Computed values

a mean-field microkinetic model on optB88-vdW//rev-vdW-DF2 (worse than guessing on published processes) gives AB-type thermal ALD of CoSi2 (A = Co(acac)3, B = Si3H8) on the Co,Si-terminated CoSi2(110) surface (doses: 10 Pa for 2 s then 100 Pa for 10 s, with 5 s purges, acac: acetylacetonate) (remark: this model missed its lab check; the model has no sink for the precursor's carbon, so any that stays limits growth; no growth of CoSi2, with solid C favoured; that may be false, as this functional puts deposition too far uphill) a net Co loading per cycle at T = 400 °C of 0.00 atoms/nm² and a net Si loading per cycle at T = 400 °C of 0.00 atoms/nm². a mean-field microkinetic model on RPBE//rev-vdW-DF2 (worse than guessing on published processes) gives thermal ALD of Co on Co(0001) from Co(tmeda)Cl2, then AlH3(N(CH3)3) (doses: 10 Pa for 2 s then 100 Pa for 10 s, with 5 s purges, tmeda: tetramethylethylenediamine) (remark: this model missed its lab check; the model has no sink for the precursor's carbon, so any that stays limits growth; some by-products' volatility is assumed; saturation is unsure, as dense layers rebuild the surface; the cycles deposit an excess of the co-reactant's metal, off the film's composition, with solid AlN favoured; the co-reactant alone keeps depositing its own metal) a net Co loading per cycle at T = 300 °C of 7.2 atoms/nm².